Sr3VMnO8 (R3m, No. 160) / PET-OMat-S (machine-learned potential) / minimum optical phonon frequency ω_min at the Γ point (imaginary modes negative) -79.63 cm^-1
zinc-blende HfC, uniaxially strained by +2.4% along [111] / SevenNet-l3i5+D3(BJ) (machine-learned potential) / minimum optical phonon frequency ω_min at the Γ point (imaginary modes negative) 475.9 cm^-1
Al2Cu (P-3m1, No. 164), +1% biaxial strain parallel to (0001) / PBEsol / minimum optical phonon frequency ω_min at the Γ point (imaginary modes negative) 160.3 cm^-1
SnSeTe, atomically thin sheet, biaxial in-plane strain ε = +1.2% / LDA / minimum optical phonon frequency ω_min at the Γ point (imaginary modes negative) 82.14 cm^-1
Cd3HgTe4 (P3m1, No. 156) / PET-OMAD-S (machine-learned potential) / minimum optical phonon frequency ω_min at the Γ point (imaginary modes negative) 18.11 cm^-1
Ga3NAs2 (P3m1, No. 156) / PBE / minimum optical phonon frequency ω_min at the Γ point (imaginary modes negative) 54.15 cm^-1
B2 RuAl (Pm-3m, No. 221), uniaxially strained by -1.2% along [110] / PBEsol / minimum optical phonon frequency ω_min at the Γ point (imaginary modes negative) 315.1 cm^-1
trigonal Te (P3121, No. 152), +0.75% biaxial strain parallel to (0001) / PBE+D3(BJ) / minimum optical phonon frequency ω_min at the Γ point (imaginary modes negative) 82.87 cm^-1
HfZrN2 (P4/mmm, No. 123), under 3 GPa pressure / PBE / minimum optical phonon frequency ω_min at the Γ point (imaginary modes negative) 177.4 cm^-1
fluorite-type CoSi2 (Fm-3m, No. 225), -2% biaxial strain parallel to (001) / LDA / minimum optical phonon frequency ω_min at the Γ point (imaginary modes negative) 328.2 cm^-1
GaAs, -1% biaxial strain parallel to (001) / MACE-MPA-0 (machine-learned potential) / minimum optical phonon frequency ω_min at the Γ point (imaginary modes negative) 249.7 cm^-1
rhombohedral Sb (R-3m, No. 166), +1.2% biaxial strain parallel to (0001) / PET-OMat-S (machine-learned potential) / minimum optical phonon frequency ω_min at the Γ point (imaginary modes negative) 111.4 cm^-1
MgSiO3 (C2/m, No. 12), (100) in-plane biaxial strain of +3%, no out-of-plane cell relaxation / rigid-ion Morse (force field) / minimum optical phonon frequency ω_min at the Γ point (imaginary modes negative) 152.0 cm^-1
BaSrRu2O6 (Imm2, No. 44) / SevenNet-0 (machine-learned potential) / minimum optical phonon frequency ω_min at the Γ point (imaginary modes negative) 47.53 cm^-1
NbP (P-6m2, No. 187), (10-10) in-plane biaxial strain of -2.25%, no out-of-plane cell relaxation / PET-OMAD-S (machine-learned potential) / minimum optical phonon frequency ω_min at the Γ point (imaginary modes negative) 391.9 cm^-1
hexagonal Li3P (P63/mmc) / MACE-MPA-0 (machine-learned potential) / minimum optical phonon frequency ω_min at the Γ point (imaginary modes negative) 124.5 cm^-1